| Crystal | Space group | Case | Method | Remark | Result |
|---|---|---|---|---|---|
| Hf5C3Sn2 | C2/m | neutral Hf vacancy (site 3 of 3), 30-atom cell | hybrid DFT (HSE06) | - | DOS within ~0.4 eV of E_F 0.250 states/eV per atom |
| Co4 Nb5 Ni2 Ti1 | Imm2 | - | DFT (r2SCAN) | - | DOS within ~0.4 eV of E_F 0.943 states/eV per atom |
| Ni1 Sc1 Ti1 | P-62m | Nb_{Sc} defect, 1-in-9 replacement | HISS | - | DOS within ~0.4 eV of E_F 0.416 states/eV per atom |
| Rh6CuAl5 | Cmmm | - | DFT-PBEsol | - | DOS within ~0.4 eV of E_F 0.276 states/eV per atom; modulus of rigidity (Hill average) 109.1 GPa; Young's modulus (Voigt–Reuss–Hill average) 279.8 GPa; Voigt-Reuss-Hill Poisson ratio ν_VRH 0.282; longitudinal acoustic velocity (polycrystalline average) 6.434 km/s; transverse sound velocity v_t of the polycrystalline aggregate 3.545 km/s |
| Co3 Mo1 Si5 | I-4m2 | - | r²SCAN+rVV10 | - | DOS within ~0.4 eV of E_F 0.276 states/eV per atom |
| V2AlC MAX phase | P63/mmc | Pd substituting for Al, 1 in 8 | r²SCAN+rVV10 | - | DOS within ~0.4 eV of E_F 0.586 states/eV per atom |
| Co1 Cu1 Sc1 Sn1 | F-43m | - | hybrid DFT (HSE06) | - | DOS within ~0.4 eV of E_F 0.545 states/eV per atom |
| Al2 Ba1 Mg5 | Immm | - | hybrid DFT (HSE06) | - | DOS within ~0.4 eV of E_F 0.362 states/eV per atom |
| Mo3 Re1 S4 Se4 | Imm2 | - | GFN1-xTB (tight binding) | doubtful: it relaxed to a cell whose proportions differ from the given one's by over 8% | DOS within ~0.4 eV of E_F 0.256 states/eV per atom |
| Au15AgIn4 | P4/mmm | - | SG4 | - | DOS within ~0.4 eV of E_F 0.325 states/eV per atom |
| Mo1 Nb1 O4 | I-4m2 | - | DFT-PBEsol | - | DOS within ~0.4 eV of E_F 0.268 states/eV per atom |
| Fe6GaGe | P-6m2 | neutral Fe vacancy (site 1 of 2), 24-atom cell | hybrid DFT (HSE06) | - | DOS within ~0.4 eV of E_F 0.356 states/eV per atom; spin polarisation in the vicinity of the Fermi level -35.41 %; net spin magnetization integrated over the cell 46.28 μ_B; maximum atom-resolved spin moment 2.958 μ_B |
| Ni3AuInBi | P3m1 | Cd substituting for In, 1 in 6 | hybrid DFT (HSE06) | - | DOS within ~0.4 eV of E_F 0.368 states/eV per atom |
| Bi2 Cu1 Pd9 | P4/mmm | - | hybrid DFT (HSE06) | - | DOS within ~0.4 eV of E_F 0.446 states/eV per atom |
| Ca2Zn4InGa3 | P-4m2 | Mg substituting for In, 1 in 4 | optB88-vdW | - | DOS within ~0.4 eV of E_F 0.361 states/eV per atom |
| La3 O12 Ti4 | Amm2 | - | OFR2 | - | DOS within ~0.4 eV of E_F 0.251 states/eV per atom |
| Ir6Zn5Ge | Cmmm | neutral Zn vacancy (site 2 of 3), 36-atom cell | hybrid DFT (HSE06) | - | DOS within ~0.4 eV of E_F 0.329 states/eV per atom |
| Ca1 Ga3 Pt4 Sr2 | P-4m2 | - | hybrid DFT (HSE06) | - | DOS within ~0.4 eV of E_F 0.404 states/eV per atom |
| ordered Hf0.125Ti0.875N | C2/m | Zr_{Ti} defect (site 4 of 4), 1-in-21 replacement | HSEsol | doubtful: the cell isn't fully relaxed | DOS within ~0.4 eV of E_F 0.312 states/eV per atom |
| C2 Hf4 N5 Ti3 | R3m | P_{N} defect (site 2 of 5), with 6.67% phosphorus | DFT-PBEsol | - | DOS within ~0.4 eV of E_F 0.310 states/eV per atom |
| C2 N5 Ti4 V3 | P-1 | neutral v_{Ti} defect (site 1 of 2), periodic cell with 28 atoms | DFT (r2SCAN) | - | DOS within ~0.4 eV of E_F 0.404 states/eV per atom |
| D024 TiPt3 | - | Y_{Ti} defect (site 2 of 2), 1-in-12 replacement | DFT (r2SCAN) | - | DOS within ~0.4 eV of E_F 0.448 states/eV per atom |
| Co1 Fe6 Mn3 Ni6 | I4mm | - | HSE03 | - | DOS within ~0.4 eV of E_F 0.336 states/eV per atom; spin polarisation in the vicinity of the Fermi level -38.33 %; maximum atom-resolved spin moment 3.865 μ_B |
| Ir1 Ta1 | Pmma | W_{Ta} defect (site 1 of 2), 1-in-12 replacement | DFT-PBEsol | - | DOS within ~0.4 eV of E_F 0.727 states/eV per atom |
| Cu1 Sn1 Zr1 | P31m | neutral Sn_{Zr} defect, periodic cell with 27 atoms | r²SCAN+SOC | - | DOS within ~0.4 eV of E_F 0.422 states/eV per atom |
| Au1 Bi2 Cu5 Sn4 | P3m1 | Si_{Bi} defect (next to 6 Cu), 1-in-6 replacement | hybrid DFT (HSE06) | - | DOS within ~0.4 eV of E_F 0.342 states/eV per atom |
| Cu2 Lu1 O4 | I4_1/a | neutral V_{Cu} defect, periodic cell with 28 atoms | hybrid DFT (HSE06) | - | DOS within ~0.4 eV of E_F 0.001 states/eV per atom; net spin magnetization integrated over the cell 1 μ_B; maximum atom-resolved spin moment 0.695 μ_B |
| A15 Mo3Ge | Pm-3n | - | hybrid DFT (HSE06) | - | DOS within ~0.4 eV of E_F 0.402 states/eV per atom |
| Al7 Cu3 Ru4 | P4/mmm | Ga_{Al} defect (site 3 of 4), with 7.14% gallium | DFT (r2SCAN) | - | DOS within ~0.4 eV of E_F 0.300 states/eV per atom |
| Au3 Pd4 Y1 | Pmma | Ag_{Au} defect (site 2 of 3), 1-in-12 replacement | MS0 | - | DOS within ~0.4 eV of E_F 0.363 states/eV per atom |
| Au8 Cr1 | I4/mmm | Pd_{Au} defect (next to 10 Au and 2 Cr), 1-in-24 replacement | MS-PBEl | - | DOS within ~0.4 eV of E_F 0.380 states/eV per atom; spin polarisation in the vicinity of the Fermi level 18.67 %; maximum atom-resolved spin moment 3.835 μ_B |
| C2 N6 Nb3 Ti5 | Pm | - | DFT (r2SCAN) | - | DOS within ~0.4 eV of E_F 0.384 states/eV per atom |